Computed values

PET-OMat-S (machine-learned potential) gives HfCr2 [Fd-3m, cubic] a longitudinal sound velocity v_l (polycrystalline) of 5.069 km/s, an aggregate shear-wave velocity V_S of 2.470 km/s and an elastic Debye temperature θ_D of 336.2 K.